DFT results

GGA-PBEsol gives Cs2RuO2Cl4 [I4/mmm] a heat of formation of -1.33 eV/atom. HSE predicts that HgCu2S2Te [P3m1] has a heat of formation of -0.07 eV/atom. BEEF-vdW gives CrFe2I6 [C2/m] (remark: doubtful: it includes the strain energy of another functional's geometry) a heat of formation of -0.39 eV/atom. TPSS gives RuPt3 [Cmmm] a heat of formation of 0.06 eV/atom. PET-OMat-S (machine-learned potential) predicts that In4B2N4AsP [Cm] has a heat of formation of -0.10 eV/atom. HSE gives Ni4SiAs3 [P-6m2] (remark: doubtful: it includes the strain energy of another functional's geometry) a heat of formation of -0.37 eV/atom. MS0 gives Zn4STe3 [Pmm2] a heat of formation of -0.50 eV/atom. HSE gives Sr9P5N [Cm] a heat of formation of -1.00 eV/atom.